Computed values

At the r²SCAN+rVV10 level, ordered WS0.5Te0.5Se in Cm shows an average distance between Te and its 3 nearest neighbours of 2.709 Å and an average distance between Se and its 3 nearest neighbours of 2.530 Å.
According to rVV10, SnTeSe in P1 has an average distance between Te and its 3 nearest neighbours of 3.107 Å.
At the r²SCAN+D3(BJ) level, BiSbSTeSe in Cm shows an average distance between Te and its 3 nearest neighbours of 3.082 Å and an average distance between Se and its 3 nearest neighbours of 2.940 Å.